DFT results

compound	space group	system	experimental value	theory	remark	result
Pd$_{2}$SiGe	Pmc2$_{1}$	(010) surface plane, 6.2-Å-thick slab	-	LDA	doubtful	work function 4.6 eV
SnGeSeTe	Pm	-	-	GLLB-SC	-	calculated band gap 0.6 eV
wurtzite MgTe	P63mc	neutral Te vacancy, 36-atom cell, Mg-rich	-	revPBE+D3	doubtful: it includes the strain energy of another functional's geometry	formation energy 2.2 eV
Ag$_{3}$In	-	slab model of the (111) surface, about 10 Å thick, with cadmium in place of the outermost silver	-	PBE	-	density of states within about 0.2 eV of the Fermi level 0.266 states/eV per atom
rock-salt ZrN	Fm-3m	(001) surface, 13.8 Å film	-	PBE	-	mean distance to the nearest neighbour 2.244 Å; distance between the film's outermost nuclei 11.61 Å; shortest distance between two atoms 2.148 Å
willemite-II Si$_{3}$N$_{4}$	I-43d	V$_{Si}^{0}$, 28-atom host supercell	-	PBEsol	-	net spin moment of the cell 4 μB; largest spin moment on one atom 0.412 μB
MoSn$_{3}$S$_{8}$	R-3m	-	-	LDA	-	density of states within about 0.4 eV of the Fermi level 0.487 states/eV per atom
Cr$_{2}$AsSb	P-6m2	(11-20) surface plane, 7.6-Å-thick slab	-	PBE	-	mean distance to the nearest neighbour 2.539 Å; distance between the film's outermost nuclei 6.405 Å; shortest distance between two atoms 2.483 Å
wurtzite CdSe	P63mc	-	formation enthalpy = -145.62 kJ/mol	LDA	-	formation energy -0.5 eV per atom
In$_{2}$TeSe	R3m	2D form, N = 2 layers	-	r2SCAN	doubtful	ionization potential 5.3 eV
Hf$_{4}$ZrN$_{5}$	Immm	(010) surface plane, 4.5-Å-thick slab	-	PBE	doubtful	density of states within about 0.2 eV of the Fermi level 0.467 states/eV per atom
CsLaCdN2	Cmc21	(100) surface, 3.7 Å film	-	PBEsol	-	ionization potential 2.0 eV
SnPN$_{3}$	Amm2	V$_{P}^{0}$, 30-atom host supercell	-	r²SCAN0	doubtful	calculated widest gap near the Fermi level 2.379 eV
ScGa$_{3}$O$_{6}$	R3	-	-	PBEsol	-	mean electron effective mass 0.31 electron masses
HfZrO$_{4}$	P2$_{1}$	-	-	PBEsol	-	density 8.059 g/cm³; mean distance to the nearest neighbour 2.075 Å; lattice constant a 5.103 Å; lattice constant b 5.187 Å; lattice constant c 5.269 Å; β of the conventional cell 99.58 °
tetragonal WSi2	I4/mmm	(110) surface, 11.4 Å film	-	PBEsol	-	density of states within about 0.2 eV of the Fermi level 0.473 states/eV per atom